DFT results

SbS2 in P-1 by r²SCAN+rVV10 => calculated direct band gap 1.31 eV